Computed values

adsorbed BN on the Ru/Si-terminated (110) surface of CsCl-type RuSi by rev-vdW-DF2 (remark: the surface itself rearranges) -> sum of net atomic Bader charges over the adsorbate -1.05 e, ΔΦ upon adsorption (1 adsorbate per 0.97 nm²) 0.08 eV, upper end of the adsorbate's harmonic vibrational spectrum 1436 cm^-1
pristine α-Al2O3(0001), O atom (bonded to C and Si, and to Al of the surface) of intact adsorbed SiMe3(OMe), areal coverage of 0.73 per square nanometer by PBEsol ΔSCF on r2SCAN+rVV10 geometries (remark: its lab check passed, but had no case like this; at best metastable, as a reacted form is lower) -> O 1s XPS binding energy referred to the vacuum level of the surface before adsorption and calibrated to a single measured peak 538.91 eV, O 1s BE shift from the substrate signal 3.45 eV
ZrO2 in the polar orthorhombic Pca2_1 phase, 0% biaxial strain relative to the polar phase's (001) plane, lowest-energy orientation for this phase by LDA (remark: not checked against measurements) -> short lattice constant of the pseudocubic cell 5.016 Å, intermediate pseudo-cubic cell parameter 5.030 Å, max(a_pc, b_pc, c_pc) 5.213 Å
FSG (SiOF) with 7 at.% F (modeled as Si36F8O68), one H2 molecule, bottleneck geometry for a single cell: centre to nearest atom of the empty glass 2.4 Å, ring composition 8 Si and 8 O, shortest guest–glass separation H···O 2.51 Å by r2SCAN+rVV10 (remark: the glass is a bond-switching model) -> hopping distance for the barrier crossing 4.6 Å, maximum net host-atom displacement Δr_max for the jump 0.1 Å, single-hop migration barrier from the shallower site (coarser settings) 0.14 eV, saddle-point energy of that single hop relative to its lower-energy endpoint (lower-precision settings) 0.22 eV
diamond cubic silicon, substitutional molybdenum, neutral defect with 2 unpaired electrons, concentration 1 × 10²⁰ cm⁻³ by r2SCAN + T-matrix and Boltzmann transport (remark: this method missed its lab check; leaves out scattering by the defect's spin or reorientation) -> average inverse relaxation time for phonon-defect scattering at 1 THz 0.32 ns⁻¹, average inverse relaxation time for phonon-defect scattering at 1.5 THz 2.4 ns⁻¹, average inverse relaxation time for phonon-defect scattering at 2 THz 19 ns⁻¹, average inverse relaxation time for phonon-defect scattering at 3 THz 130 ns⁻¹, average inverse relaxation time for phonon-defect scattering at 4 THz 150 ns⁻¹, average inverse relaxation time for phonon-defect scattering at 6 THz 110 ns⁻¹
native copper oxide modeled as Cu2O(100) with 5.6 bridging OH nm⁻², reaction [C5H7O2]* + Ru(tmm)(CO)3 → [C5H7O2]Ru(tmm)(CO)2* + CO (Ru(tmm)(CO)3 = tricarbonyl(trimethylenemethane)ruthenium) at a full inhibitor layer of acetylacetone (enol) (bound by Hacac + OH* → C5H7O2* + H2O; 2.8 per nm²), 1.43 nm² surface unit cell by rev-vdW-DF2//r2SCAN+rVV10 (remark: not checked against measurements; an unconfirmed saddle) -> apparent barrier (transition state vs. separated reactants) 1.81 eV, activation energy from the adsorbed state 2.16 eV
monoclinic (P21/c) Hf0.5Zr0.5O2 with Ge on 6.25% of the cation sites and Ti on 6.25% of the cation sites, stress-free, one quasi-random Hf14Zr14Ge2Ti2O64 cell by HSE (remark: not checked against measurements) -> one third of the trace of the optical dielectric tensor 4.45
CH3NCCH2* ⟶ CH2CNCH2* + H* at the Si-terminated (011) facet of IrSi (lattice constants b < a < c) by optB88-vdW//rev-vdW-DF2 (remark: not checked against measurements) -> Δ_rE for separately adsorbed species 0.84 eV
the gas-phase dissociative electron attachment e⁻ + MoCpH → MoCp⁻ + H by ωB97M-V//ωB97X-D3(BJ) (remark: not checked against measurements; a ground state's spin is unsure) -> thermochemical threshold at 0 K 2.17 eV
amorphous In-Ga-Zn-O (In:Ga:Zn = 1:3:2), Zn atom (bonded to 4 O and 1 H; to 4 O without the defect; 1.76 Å from the defect) at interstitial H (charge -1; as H on metal; nearest metals Ga at 1.6 Å, Zn at 1.8 Å, Ga at 3.0 Å, Ga at 3.3 Å and Zn at 3.4 Å) by HSE06 on r2SCAN geometries (remark: such values missed their lab check; a learned potential made the glass; usually not the lowest form at this charge) -> ⁶⁷Zn quadrupolar coupling constant C_Q -20.5 MHz
single gas-phase pair of neutral O and Rb atoms, lowest-energy electronic solution found, head-on encounter, energy as E_CM by scalar-relativistic ωB97M-V (remark: not checked against measurements) -> r_min(E = 1 eV) 1.572 Å, r_min(E = 3 eV) 1.471 Å, r_min(E = 10 eV) 1.277 Å, r_min(E = 30 eV) 1.071 Å, r_min(E = 100 eV) 0.847 Å, r_min(E = 300 eV) 0.640 Å
gas-phase reaction Zn(N(CH3)2)(C2H5) → Zn(C2H5) + N(CH3)2 by r2SCAN-D4//PBE0-D3(BJ) (remark: not checked against measurements) -> 298 K enthalpy of reaction 261.9 kJ mol⁻¹